Simulation summary

1. Sc₂Cu₆Ge [C2/m]: PBEsol density of states within about 0.4 eV of the Fermi level 0.542 states/eV per atom
2. Li₂ScMnSe₄ [P2/m], Bi-on-Se substitution (Bi(Se)) (next to 3 Li, 2 Mn and 1 Sc), 1 out of 16: r2SCAN density of states within about 0.4 eV of the Fermi level 0.192 states/eV per atom, spin polarisation near the Fermi level 78.43 %, net spin moment of the cell 15.01 μB, largest spin moment on one atom 4.170 μB
3. NpP [Fm3̄m]: HSE06 density of states within about 0.4 eV of the Fermi level 0.553 states/eV per atom, spin polarisation near the Fermi level 51.05 %, largest spin moment on one atom 3.178 μB; vs expt.: ordered moment = 1.8 μB (NaCl type, for Np, smaller of two moments in 3+3- structure)
4. Sc2NiGa [P4/mmm], neutral Ga vacancy, 32-atom cell: r2SCAN density of states within about 0.4 eV of the Fermi level 0.610 states/eV per atom
5. Ca₄Pt₃Ag [R3̄m], neutral antisite Ca on the Ag sublattice (Ca(Ag)), 32-atom simulation cell: HSE06 density of states within about 0.4 eV of the Fermi level 0.278 states/eV per atom
6. β-Mn-type Mo₃Al₂C, Pt-on-Al substitution (Pt(Al)), 12.5% Pt-doped: r2SCAN+SOC (remark: doubtful: the cells may differ in a second way, such as a distortion that only some of them made, so their differences needn't come from the stated change) density of states within about 0.4 eV of the Fermi level 0.582 states/eV per atom
7. La₂Ag₃GaAl₄ [P4̄m2], neutral La monovacancy (V(La)), 30-atom simulation cell: r2SCAN+SOC density of states within about 0.4 eV of the Fermi level 0.456 states/eV per atom
8. Sr₆N₂OF₃ [C2/m]: LDA density of states within about 0.4 eV of the Fermi level 0.252 states/eV per atom
9. SnPt₄Se₁₀ [P3̄m1]: rev-vdW-DF2 density of states within about 0.4 eV of the Fermi level 0.200 states/eV per atom
10. Pt₅P₂ [C2/c], Ni-on-Pt substitution (Ni(Pt)) (site 3 of 3), 10% Ni-doped: v2-sregTM density of states within about 0.4 eV of the Fermi level 0.454 states/eV per atom
11. Zr₅N₂ [P1̄]: LDA density of states within about 0.4 eV of the Fermi level 0.721 states/eV per atom
12. CoPdGe₂Si₂ [R3m], Sn-on-Si substitution (Sn(Si)) (4-fold site), 1 out of 8: PBEsol density of states within about 0.4 eV of the Fermi level 0.307 states/eV per atom
13. PtInF₆ [C2/m]: HSE06+D3(BJ) density of states within about 0.4 eV of the Fermi level 0.324 states/eV per atom
14. Fe₂GaAl [Pm3̄m]: r2SCAN density of states within about 0.4 eV of the Fermi level 1.029 states/eV per atom, spin polarisation near the Fermi level -71.54 %, largest spin moment on one atom 2.422 μB
15. Ti2MoAl5 [P4/mmm]: HSE03 density of states within about 0.4 eV of the Fermi level 0.440 states/eV per atom
16. In4Ga3AlSe8 [P-42m], Zn substituting for In, 1 in 8: HSE06 density of states within about 0.4 eV of the Fermi level 0.063 states/eV per atom